CCSD(T)//ωB97X-D3(BJ) predicts that the gas-phase electron-impact dissociative ionization Mn(allyl) + e⁻ → allyl⁺ + Mn + 2e⁻ (remark: not checked against measurements) has a reaction threshold energy from thermochemistry at 0 K of 9.20 eV.
PBE0-D3(BJ)//ωB97X-D3(BJ) gives the gas-phase ion-pair formation e⁻ + Ru(allyl)Br → RuBr⁻ + allyl⁺ + e⁻ (remark: not checked against measurements) a reaction threshold energy from thermochemistry at 0 K of 9.88 eV.
PBE0-D3(BJ)//ωB97X-D3(BJ) predicts that the gas-phase dissociative electron attachment e⁻ + IrCp(CNMe) → IrCp⁻ + CNMe (CNMe: methyl isocyanide) (remark: not checked against measurements; a ground state's spin is unsure) has a reaction threshold energy from thermochemistry at 0 K of 2.00 eV.
B2GP-PLYP-D3(BJ)//ωB97X-D3(BJ) predicts that the gas-phase dissociative ionization e⁻ + YCl3(NHMe2) → YCl3⁺ + HNMe2 + 2 e⁻ (remark: not checked against measurements) has a reaction threshold energy from thermochemistry at 0 K of 12.39 eV.